First-principles data

formula  system  method  remark  decadic logarithm of an upper limit on the reaction rate constant in cm³ per molecule per second at 100 °C in the high-pressure limit  decadic logarithm of an upper limit on the reaction rate constant in cm³ per molecule per second at 200 °C in the high-pressure limit  decadic logarithm of an upper limit on the reaction rate constant in cm³ per molecule per second at 300 °C in the high-pressure limit  decadic logarithm of an upper limit on the reaction rate constant in cm³ per molecule per second at 400 °C in the high-pressure limit
gas-phase ligand exchange ScCp2Cl + Si2H6 → ScHCp2 + SiH3SiH2Cl  -  collision-limit rate theory on ωB97M-V//ωB97X-D3(BJ)  not checked against measurements; no saddle was found, and the real rate may be far lower  -26.7  -22.9  -20.4  -18.6
gas-phase protolysis Ru(acac)2(CO)2 + CH3CH(CH3)OH → Ru(CH3CH(CH3)O)(acac)(CO)2 + Hacac  Hacac: acetylacetone (enol), acac: acetylacetonate  collision-limit rate theory on PBE0-D3(BJ)//ωB97X-D3(BJ)  the same calculation in ωB97M-V missed its lab check on rates; no saddle was found, and the real rate may be far lower  -26.1  -22.4  -19.9  -18.2
the gas-phase reaction WCl5 + Si(OSiH3)3 → WCl4 + SiCl(OSiH3)3  second reactant: a molecular model of an E′ centre, which is a threefold Si with an unpaired electron; surface modeled: silica  collision theory for hard spheres 5 Å across  not checked against measurements; no saddle was found, and the real rate may be far lower; one step's saddle wasn't found in DFT  -9.7  -9.6  -9.6  -9.6
exchange reaction HfI4(g) + Al(N(CH3)2)3(g) → Hf(N(CH3)2)I3(g) + Al(N(CH3)2)2I(g)  -  collision theory for hard spheres 5 Å across  not checked against measurements; no saddle was found, and the real rate may be far lower; the pair may be trapped as a complex  -9.7  -9.7  -9.6  -9.6
vapor-phase conversion of ScHBr2 and BH3 into ScH2Br and BH2Br by exchange of ligands  -  collision-limit rate theory on CCSD(T)//ωB97X-D3(BJ)  not checked against measurements; no saddle was found, and the real rate may be far lower; the pair may be trapped as a complex  -29.0  -24.6  -21.7  -19.7
vapor-phase conversion of HfHCl3 and BH3 into HfH2Cl2 and BH2Cl by exchange of ligands  -  collision-limit rate theory on CCSD(T)//ωB97X-D3(BJ)  not checked against measurements; no saddle was found, and the real rate may be far lower; the pair may be trapped as a complex  -24.7  -21.2  -18.9  -17.2
vapor-phase conversion of TiHCl3 and AlH3 into TiH2Cl2 and AlH2Cl by exchange of ligands  -  collision-limit rate theory on r2SCAN-D4//ωB97X-D3(BJ)  not checked against measurements; no saddle was found, and the real rate may be far lower  -14.2  -12.9  -12.1  -11.4
gas-phase protolysis Ni(tmeda)Cl2 + HN(CH3)2 → Ni(N(CH3)2)(tmeda)Cl + HCl  tmeda: tetramethylethylenediamine  collision-limit rate theory on PBE0-D3(BJ)//ωB97X-D3(BJ)  the same calculation in ωB97M-V missed its lab check on rates; no saddle was found, and the real rate may be far lower  -31.4  -27.0  -24.1  -22.0
vapor-phase conversion of CuI and SiH2Cl2 into CuH and SiHCl2I by exchange of ligands  -  collision-limit rate theory on PBE0-D3(BJ)//ωB97X-D3(BJ)  not checked against measurements; no saddle was found, and the real rate may be far lower; a second search found a slower path, over a saddle  -21.5  -19.0  -17.3  -16.1
vapor-phase conversion of Sc(C2H5)Br2 and Zn(C2H5)2 into Sc(C2H5)2Br and Zn(C2H5)Br by exchange of ligands  -  collision-limit rate theory on ωB97M-V//ωB97X-D3(BJ)  not checked against measurements; no saddle was found, and the real rate may be far lower  -16.4  -15.0  -14.1  -13.4
vapor-phase conversion of TaH3I2 and BH3 into TaH4I and BH2I by exchange of ligands  -  collision-limit rate theory on CCSD(T)//ωB97X-D3(BJ)  not checked against measurements; no saddle was found, and the real rate may be far lower; the pair may be trapped as a complex  -27.2  -23.2  -20.6  -18.7
the gas-phase protolysis TiH2CpCl + H2 → TiH3Cp + HCl  -  collision-limit rate theory on ωB97M-V//ωB97X-D3(BJ)  this method missed its lab check on rates; no saddle was found, and the real rate may be far lower  -35.6  -29.7  -25.8  -23.1
reaction of Hf(NH2)3Cl with NH3 to form Hf(NH2)4 and HCl in the gas phase  -  collision-limit rate theory on PBE0-D3(BJ)//ωB97X-D3(BJ)  the same calculation in ωB97M-V missed its lab check on rates; no saddle was found, and the real rate may be far lower  -25.0  -21.6  -19.3  -17.7
vapor-phase conversion of PtHCl(CO)2 and AlH3 into PtH2(CO)2 and AlH2Cl by exchange of ligands  -  collision theory for hard spheres 5 Å across  not checked against measurements; no saddle was found, and the real rate may be far lower  -9.4  -9.3  -9.3  -9.2
the gas-phase oxidative addition RhCl(CO)2 + SiHCl3 → RhH(SiCl3)Cl(CO)2  -  collision-limit rate theory on CCSD(T)//ωB97X-D3(BJ)  the same calculation in ωB97M-V missed its lab check on rates; no saddle was found, and the real rate may be far lower; may be far slower at low pressure  -9.6  -9.6  -9.5  -9.5
reaction of ScBr3 with CH3SH to form Sc(CH3S)Br2 and HBr in the gas phase  -  collision-limit rate theory on r2SCAN-D4//ωB97X-D3(BJ)  the same calculation in ωB97M-V missed its lab check on rates; no saddle was found, and the real rate may be far lower  -19.9  -17.8  -16.4  -15.4
vapor-phase conversion of MoH3Cl2 and AlH3 into MoH4Cl and AlH2Cl by exchange of ligands  -  collision-limit rate theory on PBE0-D3(BJ)//ωB97X-D3(BJ)  not checked against measurements; no saddle was found, and the real rate may be far lower; the pair may lose H2 instead; one step's saddle wasn't found in DFT; the pair may be trapped as a complex  -9.4  -9.3  -9.3  -9.3
vapor-phase conversion of MoHCl4 and BH3 into MoH2Cl3 and BH2Cl by exchange of ligands  -  collision theory for hard spheres 5 Å across  not checked against measurements; no saddle was found, and the real rate may be far lower; the pair may lose H2 instead  -9.2  -9.2  -9.1  -9.1
vapor-phase conversion of Rh(C2H5)Cl2 and Zn(C2H5)2 into Rh(C2H5)2Cl and Zn(C2H5)Cl by exchange of ligands  -  collision theory for hard spheres 5 Å across  not checked against measurements; no saddle was found, and the real rate may be far lower  -9.6  -9.5  -9.5  -9.5
reaction of RhH2Cl with H2 to form RhH3 and HCl in the gas phase  -  collision-limit rate theory on PBE0-D3(BJ)//ωB97X-D3(BJ)  the same calculation in ωB97M-V missed its lab check on rates; no saddle was found, and the real rate may be far lower  -12.0  -11.3  -10.9  -10.6
gas-phase oxidative addition MoHCp(CO)2 + HI → MoH2CpI(CO)2  -  collision theory for hard spheres 5 Å across  not checked against measurements; no saddle was found, and the real rate may be far lower; may be far slower at low pressure  -9.6  -9.6  -9.5  -9.5
homogeneous gas reaction in which Pt(CH3)2(CO) oxidatively adds SiH2Cl2 to afford PtH(SiHCl2)(CH3)2(CO)  -  collision-limit rate theory on PBE0-D3(BJ)//ωB97X-D3(BJ)  the same calculation in ωB97M-V missed its lab check on rates; no saddle was found, and the real rate may be far lower; may be far slower at low pressure; the bond is only partly broken in the product  -9.6  -9.5  -9.5  -9.5